Calculated properties

PW91+U predicts that Sr2MnTeO6 [I4/m] (remark: not the ground state) has a computed electronic band gap of 0.77 eV.

r2SCAN predicts that ZnZr2 [I4/mmm] has a V/N of 20.4 Å³/atom.

MACE-MPA-0 (machine-learned potential) predicts that ordered ScIn₀.₅Al₀.₅O₃ [R3] (under biaxial strain of +2% in the (0001) plane) has a V/N of 11.6 Å³/atom.

PW91 gives ordered In₀.₅Al₀.₅P₀.₅As₀.₅ [R3m] (lattice fixed to that of InGaPAs) a computed direct band gap of 0.746 eV.

PBE gives LiAlTe₂ (lithium aluminum telluride) [R-3m] a length of lattice vector a of 4.040 Å, a lattice constant c of 20.97 Å, a density of 4.859 g/cc and a ⟨dNN⟩ of 2.870 Å.

MACE-MPA-0 (machine-learned potential) predicts that sodium magnesium aluminum oxide (NaMgAlO₃) [C2/c] has a lowest optical-branch frequency at the BZ center (negative for an imaginary mode) of -136.2 cm^-1.

PET-OMat-S (machine-learned potential) gives ordered Hg₀.₅Zn₀.₅Te [P-4m2] (-1.5% [001] uniaxial strain) a lowest optical-branch frequency at the BZ center (negative for an imaginary mode) of 31.64 cm^-1.

PBEsol predicts that ordered Hf₀.₅Zr₀.₂₅Ti₀.₂₅O₂ [P-42m] (under biaxial strain of +2.4% in the (001) plane) has a strain energy Es of 16.15 meV atom⁻¹ and a mean in-plane stress σ∥ (positive = tensile) of 10.11 GPa.